Calculated properties

Bi5CN4 (I4/m); WC (remark: doubtful: it includes the strain energy of another functional's geometry); formation energy: 0.7 eV atom⁻¹